Simulation summary

Tricarbonyl(trimethylenemethane)ruthenium adsorbed on a full inhibitor layer of benzotriazole (bound by benzotriazole + NH2* → C6H4N3* + NH3; 3.4 per nm²), less one molecule per cell, on a-Si3N4 slab terminated by NH2 (4.3 nm⁻²) and NH (4.3 nm⁻²) (1.16 nm² supercell) was studied in optB88-vdW//r2SCAN+rVV10 (remark: not checked against measurements; one patch of a glass that a learned potential made; the slab has a lower form), where its molecular adsorption energy (negative if bound) equals -0.94 eV.

Within transition-state theory on ωB97M(2)//PBE0-D3(BJ), the gas-phase reaction Ru(allyl)2(CO)2 + H2 → Ru(allyl)H(CO)2 + propene (remark: not checked against measurements; oxidative addition wasn't searched) is found to have a log10 of the rate per molecule in s⁻¹ under 100 Pa of the co-reactant (200 °C) of -9.2, a log10 of the rate per molecule in s⁻¹ under 100 Pa of the co-reactant (300 °C) of -6.8 and a log10 of the rate per molecule in s⁻¹ under 100 Pa of the co-reactant (400 °C) of -5.1.

Within r2SCAN meta-GGA, an ordered substitutional alloy with As occupying 1/8 of the N sites in AlN [P6_3mc] (B4 parent lattice, cell formula Al8N7As, cell symmetry P3m1, total charge 0, shear plane (10-10), shear direction [-12-10], all other stresses zero) is found to have a strain normal to the plane (at 1.4% shear strain) of 0.0 %, a strain normal to the plane (at 3.5% shear strain) of 0.1 %, a strain normal to the plane (at 7% shear strain) of 0.4 %, a strain normal to the plane (at 10.5% shear strain) of 0.9 %, a strain normal to the plane (at 14% shear strain) of 1.6 % and a strain normal to the plane (at 15.8% shear strain) of 2.0 %.

An O atom (bonded to 2 Ga and 2 Zn at 1.91 to 2.25 Å) in a-GaZnO (Ga:Zn = 1:1) (pristine, quenched model 2) was studied in r2SCAN with semicore states (remark: such values missed their lab check; a learned potential made the glass), where its quadrupole coupling C_Q of ¹⁷O equals 2.40 MHz.

Within RPBE//r2SCAN+rVV10, a neutral Be atom on Ga's site in clean (2×2)-reconstructed GaN(0001) with gallium adatoms (1.05 nm² surface cell) (remark: r2SCAN+rVV10 missed its lab check; the polar slab has an unscreened field) is found to have a segregation energy from the fifth atomic layer to an adatom's place (negative if favourable) of 1.94 eV, a segregation energy from the fifth atomic layer to the top atomic layer (a threefold site) (negative if favourable) of -0.79 eV and a segregation energy from the fifth atomic layer to the third atomic layer (negative if favourable) of -0.21 eV.

Within rev-vdW-DF2, SiH3OC(CF3)(CHC(CF3)(O))(ads) on Cu(111) is found to have a zero-point energy change on adsorption of -0.07 eV, a net Bader charge on the adsorbate of -1.02 e, a work function change on adsorption (one adsorbate per 1.41 nm²) of -0.02 eV and a highest harmonic wavenumber of the adsorbate of 3086 cm-1.

Within HSE06 on r2SCAN geometries, the 24 Ga atoms in low-density amorphous InGaZnO4 (4.75 g/cm³) (pristine, quenched model 5) (remark: such values missed their lab check; a learned potential made the glass) is found to have a mean size of the quadrupole coupling C_Q of ⁷¹Ga (over all) of 17.4 MHz, a mean size of the quadrupole coupling C_Q of ⁷¹Ga (over the 20 bonded to 4 O) of 18.3 MHz and a mean size of the quadrupole coupling C_Q of ⁷¹Ga (over the 4 bonded to 5 O) of 12.8 MHz.

the gas-phase dissociative electron attachment e⁻ + Ta(allyl)Cl4 → Ta(allyl)Cl3⁻ + Cl was studied in r2SCAN-D4//ωB97X-D3(BJ) (remark: not checked against measurements), where its thermochemical threshold energy at 0 K equals 1.26 eV.

polar o-phase HfO2 with Si replacing 6.25% of the cations plane by plane, in adjacent cation planes normal to its b axis (relaxed lattice, Hf30Si2O64 simulation cell) was studied in HSE06 hybrid DFT (remark: not checked against measurements; the polar phase is strongly distorted), where its mean optical permittivity equals 4.33.

gaseous GeH(OMe)2⁻ (singlet, anion of: hydridodimethoxogermanium) was studied in ωB97X-D3(BJ), where its zero-point energy equals 2.432 eV.

Gd-substituted wurtzite Al0.67Sc0.33N (4.17% cation-site substitution) (zero stress, single Al30Sc16Gd2N48 SQS, homogeneous polarization switching via the nonpolar h-BN-like phase) was studied in r2SCAN+rVV10 (remark: not checked against measurements), where its switching barrier equals 98.3 meV per formula unit and its energy of the reversed state relative to the start, with the dopants left in place equals 2.2 meV per formula unit.

Within DLPNO-CCSD(T)/CBS//B3LYP-D4 plus ωB97M-V/SMD solvation, aqueous Si–N hydrolysis of the Si(NHSiH3)2F-NHSiH3 cluster model of SiN_x with water as the attacking species (associative mechanism, in pure water, 3 extra water molecules treated explicitly) (remark: this method missed its lab check) is found to have a Gibbs energy of the product complex relative to the separated reactants (25 °C) of -18.4 kJ/mol.